NiAu₂Zn₂(001) surface in C2/m, t_film = 5.3 Å by PBEsol => surface energy per unit area 0.96 J/m^2
Hf₆InN(112̄0) surface in R3̄, t_film = 4.2 Å by PET-OMat-S (machine-learned potential) => surface energy per unit area 1.74 J/m^2